First-principles data

Al4InN2Sb3 in R3m, rhombohedral was studied in PBEsol (remark: without LO-TO splitting), where its top optical phonon equals 672 cm-1.
Within PBEsol, ordered Ba1.5Sr0.5HfS4 in C2, monoclinic (remark: without LO-TO splitting) is found to have a top optical phonon of 379 cm-1.
Ca2N2F in C2/c, monoclinic was studied in PBEsol (remark: without LO-TO splitting), where its top optical phonon equals 1269 cm-1.
In4N2PSb in P3m1, trigonal was studied in PBEsol (remark: without LO-TO splitting), where its top optical phonon equals 488 cm-1.